Simulation summary

the reaction Mo(Cp)* + H* → Mo* + CpH* on Mo/N-terminated β-Mo2N(001) by rev-vdW-DF2 (remark: this method missed its lab check; a lower minimum lies just before the saddle; only an estimate, as no saddle converged) -> energy barrier measured from the isolated adsorbed reactants 1.71 eV